Simulation summary

We ran PET-OMat-S (machine-learned potential) on TiFeCoPt (P4mm) (remark: without LO-TO splitting) and found that its highest Γ-point phonon frequency is 250 cm-1. When In3AlN2Sb2 (Pmm2) is calculated with PET-MAD-S 1.6 (machine-learned potential), the atomic volume is 22 Å³ per atom.